According to HSE06 ΔSCF on r²SCAN+rVV10 geometries, an F atom (in CF2; bonded to C; one of 2 alike) of reacted CF2 (turned into CHF2O (with OH from the slab, on Si)) on low-cristobalite SiO$_{2}$ (101) facet terminated by single silanols at 4.9/nm² (θ = 0.61 nm⁻²) (remark: not checked against measurements; other products may be lower) has a F 1s BE shift (reference: F attached to C in CF$_{2}$ vapor) of -3.00 eV.
At the PBEsol ΔSCF on r²SCAN+rVV10 geometries level, an F atom (bonded to Si of the surface; one of 3 alike) of reacted ClF3 (split into Cl (on Si) and 3 × F (on Si)) on bare Si(100) in the p(2×2) buckled-dimer reconstruction (θ = 0.85 nm⁻²) (remark: not checked against measurements; other products may be lower) shows a F 1s core-electron binding energy (CEBE) shift referenced to the mean CEBE of the inequivalent F atoms attached to Cl in an isolated ClF$_{3}$ molecule of -2.74 eV.
At the r²SCAN ΔSCF on r²SCAN+rVV10 geometries level, an F atom (in C4F5; bonded to C; F-C 1.37 Å; one of 4 alike) of reacted hexafluorobutadiene (split into F (on Ir) and C4F5 (on Ir and O)) on (2×2) phase of fcc-site O on Ir(111) at 1/4 ML coverage (θ = 0.98 nm⁻²) (remark: not checked against measurements; other products may be lower) shows a F 1s binding energy plus the adsorbate-free surface's work function, minus the 1s binding energy of F bonded to C in gaseous C$_{4}$F$_{6}$ at 1.35 Å from its heavy neighbor of -2.86 eV, an initial-state part of the F 1s shift (relative to F bonded to C in gaseous C4F6, 1.35 Å from its heavy neighbour, after adding the adsorbate-free surface's work function) of -0.25 eV and a final-state (screening) part of the F 1s shift (relative to F bonded to C in gaseous C4F6, 1.35 Å from its heavy neighbour, after adding the adsorbate-free surface's work function) of -2.61 eV.
According to PBEsol ΔSCF on r²SCAN+rVV10 geometries, an F atom (in ClF2; bonded to Cl) of reacted ClF3 (split into ClF2 (on In and O) and F (on Zn)) on InGaZnO$_{4}$ (amorphous, bare surface) (θ = 0.86 nm⁻²) (remark: not checked against measurements; one small patch, and a learned potential made the glass; other products may be lower; less sure, as electrons probably drifted into a level that the hole pulls down) has a F 1s core-electron binding energy (CEBE) shift referenced to the mean CEBE of the inequivalent F atoms attached to Cl in an isolated ClF$_{3}$ molecule of -1.19 eV.
According to RPBE ΔSCF on r²SCAN+rVV10 geometries, an F atom (in HF, which has no bond to the surface; bonded to H) of reacted atomic F (turned into HF (with H from the slab, with no bond to the surface)) on H_fcc/Ru(0001) at θ_H = 1 (θ = 0.99 nm⁻²) (remark: not checked against measurements; other products may be lower; a charge-transfer final state, so the main line may lie higher) has a ΔBE(F 1s) vs. F bonded to H in HF(g) (adsorbate-free surface work function Φ added) of -4.55 eV.
At the RPBE ΔSCF on r²SCAN+rVV10 geometries level, an F atom (bonded to W; F-W 1.85 Å) of intact adsorbed WF6 on bare NiAl(110) surface (θ = 1.08 nm⁻²) (remark: not checked against measurements; partly dissociated, with a bond stretched by over 18%; may be in another magnetic state; at best metastable, as a reacted form is lower) shows a ΔBE(F 1s) vs. F bonded to W in WF$_{6}$(g) (adsorbate-free surface work function Φ added) of -4.07 eV.
At the PBEsol ΔSCF on r²SCAN+rVV10 geometries level, an F atom (bonded to B, and to Mo of the surface) of intact adsorbed BF3 on Mo(110), with half a layer of O in threefold hollows (2×1) (coverage 0.89 per nm²) (remark: not checked against measurements) shows a ΔBE(F 1s) vs. F bonded to B in BF$_{3}$(g) (adsorbate-free surface work function Φ added) of -4.18 eV.
At the PBEsol ΔSCF on r²SCAN+rVV10 geometries level, an F atom (bonded to Si of the surface; one of 3 alike) of reacted NF3 (split into N (on Ni and Si) and 3 × F (on Si)) on bare (010) surface of NiSi (space group Pnma, b < a and b < c) (θ = 0.89 nm⁻²) (remark: not checked against measurements; the thin slab distorts; the surface is metastable, as it has a lower form; other products may be lower) shows a ΔBE(F 1s) vs. F bonded to N in NF$_{3}$(g) (adsorbate-free surface work function Φ added) of -5.03 eV.
At the RPBE ΔSCF on r²SCAN+rVV10 geometries level, an F atom (bonded to W; one of 2 alike) of intact adsorbed WF6 on bare TiN(100) (coverage 0.86 per nm²) (remark: not checked against measurements) shows a ΔBE(F 1s) vs. F bonded to W in WF$_{6}$(g) (adsorbate-free surface work function Φ added) of -6.79 eV.
At the PBEsol ΔSCF on r²SCAN+rVV10 geometries level, an F atom (bonded to H, and to Al of the surface; donating an H bond to F) of intact adsorbed HF on amorphous Al2O3 with 7.2 F per nm² (coverage 0.90 per nm²) (remark: not checked against measurements; one small patch, and a learned potential made the glass; the surface is metastable, as it has a lower form; at best metastable, as a reacted form is lower; a bond of the surface opens) shows a F 1s BE shift (reference: F attached to H in HF vapor) of -0.24 eV.
At the HSE06 ΔSCF on r²SCAN+rVV10 geometries level, an F atom (bonded to Cl; accepting an H bond from N; one of 3 alike) of intact adsorbed ClF3 on a-Si$_{3}$N$_{4}$ with 4.3 NH$_{2}$/nm² and 4.3 NH/nm² (θ = 0.86 nm⁻²) (remark: not checked against measurements; one small patch, and a learned potential made the glass; the surface is metastable, as it has a lower form; at best metastable, as a reacted form is lower; less sure, as electrons probably drifted into a level that the hole pulls down) shows a F 1s BE relative to that of F bound to Cl in ClF$_{3}$ vapor (1.71 Å from the adjacent heavy atom) of -3.99 eV.
At the HSE06 ΔSCF on r²SCAN geometries level, F on O's site next to Si on Zr's site in monoclinic ZrO2 [P21/c] (charge +1, on the O site with 3 Zr at 2.05 to 2.16 Å, atom: F with 2 Zr at 2.15 to 2.24 Å, 3 O at 2.57 to 2.75 Å and 1 Si at 2.59 Å, part of the defect) (remark: such values missed their lab check, which had only other elements) shows a F 1s BE shift referenced to the fluorine-on-oxygen defect with charge +1 of -1.13 eV.
According to HSE06 ΔSCF on r²SCAN+rVV10 geometries, an F atom (bonded to 2 Hf of the surface) of reacted XeF2 (split into Xe (with no bond to the surface) and 2 × F (on Hf)) on amorphous HfO2 with 6.7 OH per nm² (coverage 0.84 per nm²) (remark: not checked against measurements; one small patch, and a learned potential made the glass; other products may be lower) has a F 1s BE shift (reference: F attached to Xe in XeF$_{2}$ vapor) of -2.33 eV.
According to HSE06 ΔSCF on r²SCAN geometries, the Sn-F pair (Sn$_{Ga}$–F$_{i}$) in wurtzite gallium(III) nitride (charge 0, atom: F with 5 Ga at 2.00 to 2.60 Å, 1 Sn at 2.04 Å and 6 N at 2.30 to 2.48 Å, part of the defect) (remark: such values missed their lab check, which had only other elements) has a F 1s BE shift referenced to the fluorine-on-nitrogen defect with charge +2 of -2.80 eV.
At the PBEsol ΔSCF on r²SCAN+rVV10 geometries level, an F atom (bonded to Ge) of intact adsorbed GeF4 on pristine Cu(111) (θ = 1.14 nm⁻²) (remark: not checked against measurements; at best metastable, as a reacted form is lower) shows a ΔBE(F 1s) vs. F bonded to Ge in GeF$_{4}$(g) (adsorbate-free surface work function Φ added) of -4.94 eV.
At the PBEsol ΔSCF on r²SCAN+rVV10 geometries level, an F atom (in F2N; bonded to N; one of 2 alike) of reacted NF3 (split into F2N (on Ge) and F (on Si)) on H/Si$_{0.5}$Ge$_{0.5}$(100)-(2×1) with two H per dimer, one on each atom (θ = 0.82 nm⁻²) (remark: not checked against measurements; one random arrangement of the alloy; other products may be lower; less sure, as electrons probably drifted into a level that the hole pulls down) shows a F 1s BE shift (reference: F attached to N in NF$_{3}$ vapor) of -4.31 eV.